HSE06 gives a (001) slab of lanthanum arsenide LaAs$_{2}$ in #14 (d$_{slab}$ = 10.2 Å) a surface energy per unit area of 0.99 J m-2.
PBEsol gives a (11$\bar{2}$0) slab of intermetallic Ir$_{2}$Rh$_{7}$ in #162 (d$_{slab}$ = 7.0 Å) a surface energy per unit area of 2.87 J m-2.
LDA predicts that a (110) slab of chromium nitride Cr$_{4}$N in #43 (d$_{slab}$ = 9.4 Å) (remark: doubtful: it includes the strain energy of another functional's geometry) has a surface energy per unit area of 3.21 J m-2.
r²SCAN predicts that a (010) slab of cesium sodium fluoride CsNa$_{2}$F$_{3}$ in #71 (d$_{slab}$ = 11.4 Å) has a surface energy per unit area of 0.34 J m-2.
r²SCAN+D3(BJ)-ATM+SOC predicts that the (100) surface of CaPtAl in Pnma (3.5 Å film) (remark: doubtful: it includes the strain energy of another functional's geometry) has a surface energy per unit area of 1.38 J m-2.
r²SCAN predicts that a (11$\bar{2}$0) slab of TiNb$_{3}$C$_{2}$P$_{2}$ in #156 (d$_{slab}$ = 8.1 Å) has a surface energy per unit area of 2.61 J m-2.
PBEsol predicts that a (010) slab of ordered Mg$_{0.25}$Zn$_{0.75}$Se$_{0.25}$Te$_{0.75}$ in #8 (d$_{slab}$ = 10.7 Å) has a surface energy per unit area of 0.28 J m-2.
PBEsol gives a (11$\bar{2}$0) slab of platinum palladium germanide PtPd$_{2}$Ge$_{4}$ in #166 (d$_{slab}$ = 3.9 Å) a surface energy per unit area of 1.00 J m-2.
SevenNet-l3i5 (machine-learned potential) gives a (001) slab of chromium nickel phosphide CrNiP in #62 (d$_{slab}$ = 10.0 Å) (remark: not the ground state) a surface energy per unit area of 1.66 J m-2.
LDA gives a (11$\bar{2}$0) slab of lithium sulfide Li$_{2}$S in #194 (d$_{slab}$ = 9.7 Å) (remark: doubtful: it includes the strain energy of another functional's geometry) a surface energy per unit area of 0.57 J m-2.
vdW-DF2 predicts that the (001) surface of RuGeSi in P4/nmm (10.7 Å film) (remark: doubtful: it includes the strain energy of another functional's geometry) has a surface energy per unit area of 0.46 J m-2.
HSE12s predicts that a (100) slab of intermetallic BaPtGa in #129 (d$_{slab}$ = 6.9 Å) (remark: doubtful: it includes the strain energy of another functional's geometry) has a surface energy per unit area of 0.62 J m-2.
PBEsol predicts that the (101) surface of Hf4GeSi in P4/mcc (10.2 Å film) has a surface energy per unit area of 2.29 J m-2.
r²SCAN predicts that a (001) slab of cesium palladium hydride Cs$_{2}$PdH$_{2}$ in #58 (d$_{slab}$ = 16.3 Å) has a surface energy per unit area of 0.20 J m-2.
HSE06 gives a (010) slab of cadmium zinc oxide CdZn$_{2}$O$_{3}$ in #9 (d$_{slab}$ = 5.0 Å) a surface energy per unit area of 0.93 J m-2.
HSE06 gives a (010) slab of intermetallic Co$_{2}$AgCu$_{2}$Al$_{5}$ in #8 (d$_{slab}$ = 6.0 Å) (remark: doubtful: it includes the strain energy of another functional's geometry) a surface energy per unit area of 1.56 J m-2.
HISS+SOC gives a (11$\bar{2}$0) slab of Y$_{3}$Sb$_{2}$Se in #164 (d$_{slab}$ = 6.4 Å) (remark: doubtful: it includes the strain energy of another functional's geometry) a surface energy per unit area of 1.12 J m-2.
PET-MAD-S 1.6 (machine-learned potential) gives a (110) slab of Cd$_{2}$OS in #36 (d$_{slab}$ = 7.0 Å) (remark: doubtful: the cells may differ in a second way, such as a distortion that only some of them made, so their differences needn't come from the stated change) a surface energy per unit area of 0.43 J m-2.
HSE06 gives the (101) surface of Mg2Sc2Ir4B in I4/mmm (9.4 Å film) (remark: doubtful: it includes the strain energy of another functional's geometry) a surface energy per unit area of 1.71 J m-2.
PET-OMAD-S (machine-learned potential) gives a (001) slab of zirconium indium nitride Zr$_{2}$InN in #63 (d$_{slab}$ = 6.9 Å) a surface energy per unit area of 1.34 J m-2.
LDA predicts that a (11$\bar{2}$0) slab of ordered Zr$_{0.5}$Ti$_{0.5}$NiGe in #160 (d$_{slab}$ = 8.1 Å) (remark: doubtful: it includes the strain energy of another functional's geometry) has a surface energy per unit area of 2.44 J m-2.
r²SCAN predicts that the (001) surface of PdGa in P213 (12.2 Å film) has a surface energy per unit area of 1.17 J m-2.
MACE-MPA-0 (machine-learned potential) predicts that a (100) slab of intermetallic Fe$_{4}$Ni$_{5}$ in #139 (d$_{slab}$ = 15.0 Å) has a surface energy per unit area of 2.67 J m-2.
HISS predicts that a (11$\bar{2}$0) slab of Hf$_{2}$CSi in #194 (d$_{slab}$ = 6.5 Å) (remark: doubtful: it includes the strain energy of another functional's geometry) has a surface energy per unit area of 2.33 J m-2.